DFT results

Cu(111) (clean surface), surface Cu atom (bonded to 9 Cu, and to F of the adsorbate; level with the adsorbate-free surface's top heavy atom; one of 7 alike) beside reacted BrF3 (split into Br (on Cu) and 3 × F (on Cu)), coverage 1.14 × 10¹⁴ cm⁻²
functional: r²SCAN+rVV10
remark: other products may be lower
d_min(Cu–Cu): 2.44 Å
upper end of the Cu–Cu bond-length range: 2.58 Å
Cu–F bond length to the adsorbate: 2.08 Å